First-principles data

- bare W(110), surface W atom (bonded to 10 W, and to O of the adsorbate; 0.1 Å above the adsorbate-free surface's top heavy atom; one of 2 alike) beside intact adsorbed tricarbonyl(2,3-dimethylbutadiene)ruthenium, coverage 0.88 per nm²: RPBE ΔSCF on r2SCAN+rVV10 geometries (remark: its lab check passed, but had no case like this; at best metastable, as a reacted form is lower) W 4f7/2 binding energy (referenced to the Fermi level, calibrated to one measured line) 31.35 eV, W 4f7/2 core-level shift with respect to the substrate line -0.04 eV